Within r²SCAN+rVV10, the reaction Si-O + H2S → Si-SH + H-O of one molecule with one Si-O bond in carbon-doped oxide (SiCOH) with two CH3 for every three Si (amorphous Si₂₇C₁₈O₄₅H₅₄ model) (at one 1.64 Å bond picked for a low product, with the attacked Si bonded to 3 O and 1 C, and the leaving O to 2 Si at an angle of 134° to the bond, before the molecule comes) (remark: the glass is a bond-switching model) is found to have a Bader charge of the attacked Si of 3.15 e and a Bader charge of the leaving O of -1.64 e.

The reaction Si-C + H2 → Si-H + H-C of one molecule with one Si-C bond in hydrogenated a-SiCN containing 39 atom % H (Si₃₆N₂₂C₂₈H₅₄ supercell) (at one 1.85 Å bond picked as typical, with the attacked Si bonded to 1 H, 1 N and 2 C, and the leaving C to 1 H and 3 Si at angles of 106°, 110° and 116° to the bond, before the molecule comes) was studied in r²SCAN+rVV10 (remark: the glass is a bond-switching model), where its Bader charge of the attacked Si equals 2.83 e and its Bader charge of the leaving C equals -2.12 e.

The reaction Si-C + HF → Si-F + H-C of one molecule with one Si-C bond in hydrogenated amorphous SiC with 42 atomic percent hydrogen (simulated as Si₄₀C₄₄H₆₀) (at one 1.91 Å bond picked for a low product, with the attacked Si bonded to 1 H and 3 C, and the leaving C to 1 H and 3 Si at angles of 101°, 103° and 131° to the bond, in the product) was studied in r²SCAN+rVV10 (remark: the glass is a bond-switching model), where its Bader charge of the attacked Si equals 2.88 e, its Bader charge of the leaving C equals -1.45 e, its Bader charge of the molecule's F equals -0.87 e and its Bader charge of the transferred H equals 0.03 e.